Computed values

With r2SCAN, we obtain for AlFe<sub>6</sub>Ge [P4/mmm, No. 123] an elongation of the equilibrium shape of 1, a flatness of the equilibrium shape of 1.05, a mean surface energy of the equilibrium shape of 2.10 J/m², a formation energy of a 5 nm particle of 0.073 eV per atom and a sphericity of the equilibrium shape of 0.96.